| Compound | Space group | System | Theory | Remark | Result |
|---|---|---|---|---|---|
| Si(111) whose top-layer Si atoms each carry one H | - | etch step (*Si)SiCl3 + Cl2(g) → *SiCl + SiCl4(g) (Cl2 breaking the last Si-Si back bond), A = 1.15 nm² per surface cell | transition-state theory on HSE06-D3(BJ)//r2SCAN+rVV10 with a ωB97M-V cluster correction | r2SCAN+rVV10 missed its lab check on barriers; a lower path may exist | log10 of the rate of crossing the barrier in s⁻¹ (from the gas at 1 Torr, per free site, 25 °C) -22.3; log10 of the rate of crossing the barrier in s⁻¹ (from the gas at 1 Torr, per free site, 250 °C) -11.7; log10 of the rate of crossing the barrier in s⁻¹ (from the gas at 1 Torr, per free site, 600 °C) -5.9; log10 of the rate constant of crossing the barrier in s⁻¹ (from the adsorbed state, 25 °C) -16.4; log10 of the rate constant of crossing the barrier in s⁻¹ (from the adsorbed state, 250 °C) -4.2; log10 of the rate constant of crossing the barrier in s⁻¹ (from the adsorbed state, 600 °C) 2.3 |
| interstitial H near the interface of ZrO2/SiO2 on Si(001) | - | 6.5 Å into the Si from interface 1, the upper (001) face of Si against SiO2, bonded to 2 Si at charge +1, bonded to 1 Si at charge -1, Fermi level at the VBM of Si, against H2 molecules | HISS | one site in one model; its depth differs with its charge; not checked against measurements | formation energy (charge +1) 0.65 eV |
| reaction Ta(N(CH3)2)2* → Ta(CH3NCH2)(N(CH3)2)* + H* on N-terminated ε-TaN(10-11) | - | - | r2SCAN+rVV10//rev-vdW-DF2 | the same calculation in rev-vdW-DF2 missed its lab check; the barrier may be too low, as DFT didn't follow the whole path | activation barrier from the adsorbed reactant 0.50 eV |
| gas-phase ion-pair formation e⁻ + Al(tBu)Cl2 → AlCl2⁻ + tBu⁺ + e⁻ | - | - | CCSD(T)//ωB97X-D3(BJ) | not checked against measurements | thermochemical threshold energy at 0 K 7.53 eV |
| non-crystalline OsSi | - | structure obtained by quenching the liquid | r2SCAN on PBEsol geometries | not fully relaxed; a learned potential made the glass | density of states at the Fermi level 0.38 states/(eV atom); energy above the Pm-3m crystal 0.257 eV/atom |
| bare (0001)-oriented ruthenium surface | - | surface Ru atom (bonded to H and 9 Ru, and to C of the adsorbate; level with the adsorbate-free surface's top heavy atom; one of 2 alike) beside reacted SiMe3F (split into C2H6FSi (on Ru) and CH3 (on Ru)), adsorbed at a surface density of 0.99 × 10¹⁴ per cm² | r2SCAN ΔSCF on r2SCAN+rVV10 geometries | its lab check passed, but had no case like this; other products may be lower | core-level Ru 3d5/2 binding energy (from the Fermi level, calibrated to one measured line) 279.77 eV; core-level Ru 3d5/2 binding-energy shift (relative to the substrate's own line) -0.22 eV; initial-state part of the Ru 3d5/2 shift (relative to the substrate's own line) -0.18 eV; final-state (screening) part of the Ru 3d5/2 shift (relative to the substrate's own line) -0.04 eV |
| tetragonal BaTiO3 | P4mm | interstitial Ni | DD-RSH-CAM | the perfect host is probably unstable at 0 K; a lower state may be missing; this method missed its lab check on levels | zero phonon line (electron capture at charge +3) 3.16 eV; relaxation energy (electron capture at charge +3) 0.92 eV; mean phonon energy (electron capture at charge +3) 75 meV; lower bound on the Huang Rhys factor (electron capture at charge +3) 12.4; classical barrier to nonradiative capture (electron capture at charge +3) 1.36 eV; emission peak if radiative (electron capture at charge +3) 2.24 eV |
| amorphous Al2O3 with 7.2 F atoms/nm² | - | surface Al atom (bonded to F and 4 O, and to N of the adsorbate; 1.7 Å below the adsorbate-free surface's top heavy atom) beside intact adsorbed N2H4, adsorbed at a surface density of 0.90 × 10¹⁴ per cm² | HSE06 ΔSCF on r2SCAN+rVV10 geometries | its lab check passed, but had no case like this; one small patch, and a learned potential made the glass; the surface is metastable, as it has a lower form; its calibration, in a metal, may not carry over | core-level Al 2p3/2 binding energy (from the vacuum level of the adsorbate-free surface, calibrated to one measured line) 81.68 eV |
| TaP | I4_1md, #109 | freestanding 1.09-nm-thick (112)-oriented thin film, asymmetric slab of 10 atomic layers, Ta-terminated top surface, T = 300 K, transport along [1-10] | r2SCAN | not checked against measurements; magnetic here, unlike the bulk, perhaps spuriously; functionals differ widely on its moments | ballistic conductance per width (Fermi level shifted by -0.2 eV) 1.17 G₀/nm; ballistic conductance per width (Fermi level shifted by -0.1 eV) 1.92 G₀/nm; ballistic conductance per width (Fermi level shifted by +0.1 eV) 2.34 G₀/nm; ballistic conductance per width (Fermi level shifted by +0.2 eV) 2.84 G₀/nm |
| amorphous HfO2 film surface with an areal OH density of 6.7/nm² | - | reaction [C4H9O3P]H* + Hf(NMe2)4 → [C4H9O3P]Hf(NMe2)3* + HNMe2 (Hf(NMe2)4 = tetrakis(dimethylamido)hafnium) at a full inhibitor layer of butylphosphonic acid (bound by BuPO3H2 + OH* → PC4H10O3* + H2O; 3.3 per nm²), less one molecule per cell,, 1.19 nm² supercell, gas pressure 10 Pa | transition-state theory on HSE06-D3(BJ)//r2SCAN+rVV10 | not checked against measurements; from a constrained structure, not a true saddle; one patch of a glass that a learned potential made; the top may be a constrained point on the way into the layer; the true top may be higher; with estimated vibrations | log10 of the rate constant of the reaction from the adsorbed state in s⁻¹ (250 °C) 3.0 |
| Al(CH3CH(CH2)CH3)(acac) adsorbed on Al/Ni-terminated NiAl(110) | - | acac: acetylacetonate | rev-vdW-DF2 | this method missed its lab check | formation energy (against Al(s), CH4(g), H2O(g) and H2(g)) 4.57 eV |
| gaseous RuH2F | - | name: fluorodihydridoruthenium | ωB97M-V//ωB97X-D3(BJ) | not checked against measurements; a species has a lower, rearranged form | vertical ionization energy 9.43 eV; adiabatic ionization energy (the cation is rearranged) 8.35 eV; vertical electron affinity 1.33 eV; adiabatic electron affinity 2.07 eV |